Computed values

Q: What does r2SCAN meta-GGA give for zinc-blende BeSe (+2.4% biaxial strain in the (111) plane)?
A: The E_strain is 11.21 meV/atom and the mean in-plane normal stress in the tension-positive convention is 4.221 GPa.

Task: estimate the PET-OMat-S (machine-learned potential) result for RuAu (P4/nmm).
Answer: G_Hill 58.58 GPa, polycrystalline Young's modulus (Hill) 158.4 GPa, C11 321.5 GPa, C12 114.7 GPa, C13 135.9 GPa and C33 215.9 GPa

Q: What does DFT (PBEsol) give for IrAgCu3 (Cm) (remark: doubtful: it relaxed to a cell whose proportions differ from the given one's by over 8%)?
A: The N(E) within ~0.2 eV of E_F is 0.517 states/eV per atom, the G_Hill is 71.55 GPa, the polycrystalline Young's modulus (Hill) is 190.6 GPa, the C11 is 338.9 GPa, the C12 is 144.3 GPa and the C13 is 112.6 GPa.

Task: estimate the mTASK result for Ba4Te3O (Pm-3m) (remark: doubtful).
Answer: directionally averaged hole effective mass (harmonic mean) 2.032 m_0

Q: What does PET-OMat-S+D3(BJ) (machine-learned potential) give for Be2SSe (P-4m2) (at 3 GPa)?
A: The atomic volume is 14.8 Å^3/atom.

Task: estimate the HSEsol+SOC result for La2TaNb3Au4 (C222).
Answer: atomic volume 21.1 Å^3/atom

Q: What does r2SCAN meta-GGA give for CsRbHCl (R3m) (+0.8% biaxial strain in the (0001) plane)?
A: The E_strain is 0.248 meV/atom and the mean in-plane normal stress in the tension-positive convention is 0.142 GPa.

Q: What does DFT (PBEsol) give for Tl2ZrF6 (P-3m1) (+3% biaxial strain in the (0001) plane, other dimensions held)?
A: The calculated electronic band gap is 4.85 eV.

Task: estimate the BEEF-vdW result for NbW2S4Te2 (Cm) (at 4.5 GPa).
Answer: atomic volume 19.9 Å^3/atom

Task: estimate the DFT (PBEsol) result for Ga2B2NAs3 (Cm).
Answer: lowest optical phonon frequency at Γ (imaginary shown as negative) -553.7 cm-1

Q: What does r2SCAN meta-GGA give for LiSr2AgP2 (P-6m2)?
A: The a-axis length is 4.391 Å, the lattice constant c is 8.198 Å, the ρ_calc is 4.269 g/cm3 and the mean nearest-neighbour distance is 2.773 Å.

Task: estimate the HSE06 hybrid DFT result for IrN2 (P21/c) (-2.4% uniaxial strain along [010]) (remark: without LO-TO splitting).
Answer: highest optical phonon frequency at Γ 995 cm-1

Task: estimate the HSE06+D3 result for Al2S2IBr (Cm).
Answer: lowest optical phonon frequency at Γ (imaginary shown as negative) 34.68 cm-1

Task: estimate the DFT (PBEsol) result for BaSr5Si2O10 (Fmm2) (-2.4% biaxial strain in the (001) plane).
Answer: calculated smallest valence-to-conduction band gap at the same k-point 3.592 eV

Q: What does DFT-LDA give for SrPbS2 (P4/mmm) (remark: doubtful)?
A: The enthalpy of mixing ΔH_mix from the Fm-3m end members PbS and SrS is -16.65 meV/atom.

Q: What does vdW-DF-cx give for Al4N3P (Pm)?
A: The effective mass of electrons is 0.25 m_0.